Computed values

| Compound | Symmetry | Functional | Calculated band gap [eV] |
|---|---|---|---|
| HfO2Sc2 | Immm | DFT-HSE06 | 0.00 |